First-principles data

With r2SCAN, we obtain for LiMgNiH6 (F-43m) a lowest optical phonon frequency ω_opt(Γ) of 197 cm⁻¹ and an ω_max(Γ) without LO-TO splitting of 1814 cm⁻¹.
Calculations on Li2TiSiO5 (P4/nmm) with r2SCAN yield a lowest optical phonon frequency ω_opt(Γ) of -27 cm⁻¹ and an ω_max(Γ) without LO-TO splitting of 1007 cm⁻¹.
With lattice dynamics at Γ (perturbation theory in HSE06, with r²SCAN's k-mesh correction), we obtain for La2LuCl9 (P6_3) a lowest optical phonon frequency ω_opt(Γ) of 30 cm⁻¹ and an ω_max(Γ) without LO-TO splitting of 300 cm⁻¹.
Calculations on TlLu2CuS4 (Cmcm) with r²SCAN+rVV10 yield a lowest optical phonon frequency ω_opt(Γ) of 29 cm⁻¹ and a wavenumber of the highest vibrational mode at the Brillouin zone center with TO–LO splitting of 344 cm⁻¹.
Calculations on MnGeN2 (P-4m2) with r²SCAN+rVV10 yield a lowest optical phonon frequency ω_opt(Γ) of 173 cm⁻¹ and an ω_max(Γ) without LO-TO splitting of 685 cm⁻¹.
Calculations on Sc3Zr3C2S4 (R3m) with r2SCAN yield a lowest optical phonon frequency ω_opt(Γ) of 73 cm⁻¹ and an ω_max(Γ) without LO-TO splitting of 538 cm⁻¹.